YFe4Sn6 [#121], (001) facet, slab thickness = 4.7 Å
functional: HSE
remark: doubtful: it includes the strain energy of another functional's geometry
surface energy: 0.66 J/m2

HfRhAs [Pnma], (010) surface, 7.8 Å film
functional: AM05
remark: doubtful: it includes the strain energy of another functional's geometry
surface energy: 2.12 J/m2

Hg2ZnSTe2 [I-4m2], (100) surface, 4.3 Å film
functional: GGA-PBEsol
surface energy: 0.19 J/m2

WCo [#166], (10-10) facet, slab thickness = 5.4 Å
functional: EAM (force field)
surface energy: 2.32 J/m2

Sr2TiO3F2 [#129], (100) facet, slab thickness = 7.5 Å
functional: HSE12s
remark: doubtful: it includes the strain energy of another functional's geometry
surface energy: 0.59 J/m2

WRh [#51], (100) facet, slab thickness = 6.6 Å
functional: rev-vdW-DF2
remark: doubtful: it includes the strain energy of another functional's geometry
surface energy: 2.98 J/m2

ZnSiO3 [R3m], (11-20) surface, 11.0 Å film
functional: r²SCAN
surface energy: -0.05 J/m2

Y2NiF8 [C2/m], (110) surface, 5.5 Å film
functional: r²SCAN+rVV10
surface energy: 1.27 J/m2